Calculated properties

NiAs-type TiAs (P63/mmc) | r2SCAN+rVV10 | shear modulus: 74 GPa | Young's modulus: 187 GPa
Mg16TiSn15O48 (R3) | r2SCANh | volume: 11.1 Å³/atom
SrAu2F8 (I422) | r2SCAN, Reuss's bound at 300 K | Reuss bulk modulus at 300 K by r2SCAN: 28.9 GPa
LiTl2Er2W4O16 (P1) | r2SCAN+U | formation energy: -2.47 eV/atom
IrTaO4(100) slab (I4_1md) | r2SCAN | surface energy: 1.33 J/m2
DyNi2P2 (I4/mmm) | PBEsol | formation energy: -1.13 eV/atom
BeP2 (C2/c) | r2SCAN | formation energy: -0.40 eV/atom
Rh3Zn5 (Cmmm) | r2SCAN | computed band gap: 0.00 eV
CdInPS (R3m) | r2SCAN | net magnetic moment: 0.00 μB/atom
fresnoite-type Ba2VSi2O8(100) slab | r2SCAN | adsorption energy of H2O on a metal or metalloid ion: -1.08 eV | adsorption energy of NH3 on a metal or metalloid ion: -0.78 eV | adsorption energy of H2O on a metal or metalloid ion less that of NH3: -0.29 eV
lithium zinc germanate (Pc) | derived from HSE06, and from the study of self-trapping (r2SCAN+rVV10, with the carrier's self-interaction removed), with any spin-orbit correction | computed band gap, with any spin-orbit shift, less the depth of the self-trapped hole's level: 3.90 eV
Y15TiGe16O56 (Cm) | r2SCAN | computed band gap: 0.92 eV
Nb4AlGeC2 (P-6m2) | r2SCAN | bulk modulus: 191 GPa
chalcopyrite magnesium germanium arsenide | a search for surface states (r2SCAN+rVV10) (remark: may differ on a face or cut of like energy) | computed reach of empty surface states into the gap: 0.40 eV | computed reach of filled surface states into the gap: 0.00 eV | computed part of the gap that surface states fill: 0.40 eV
inverse trirutile Cr2WO6 (P42/mnm), (110) surface, atoms: relaxed in HSE06 | r2SCAN+rVV10 | semilocal ionisation energy: 6.72 eV | semilocal electron affinity: 5.55 eV
CaPtGe (Pnma), neutral Ca-site vacancy, Ca-rich growth conditions | PBEsol | formation energy: 3.16 eV
SrAl5 (P6/mmm), (10-10) surface | r2SCAN+rVV10 | surface energy: 1.01 J/m2
Be2SnSiP4 (I-4) | r2SCAN | elongation of the equilibrium shape: 1.06 | flatness of the equilibrium shape: 1 | mean surface energy of the equilibrium shape: 1.12 J/m² | formation energy of a 5 nm particle: -0.195 eV per atom | sphericity of the equilibrium shape: 0.95
Zr3AuS (Cmcm) | HSE06 | computed band gap: 0.00 eV
LaAuS2 (Pnnm) | G0W0 with the Wannier-Mott model (from r2SCAN) (remark: with the binding by the Wannier-Mott model) | energy of the lowest direct exciton by G0W0 and the Bethe-Salpeter equation: 2.48 eV
Zn2Al3CrO8(01-12) slab (R-3m) | r2SCAN | surface energy: 1.59 J/m2
Li4Pd3Ga (R-3m) | r2SCAN | bulk modulus: 82 GPa
johnbaumite (Ca5(AsO4)3(OH)) (P6_3) | r2SCAN+U, scaled to measurement | energy of Mn²⁺'s emission from r2SCAN+U: 2.03 eV
MgSc16Ge7Se32(100) slab (P-43m) | r2SCAN | ionization energy: 4.97 eV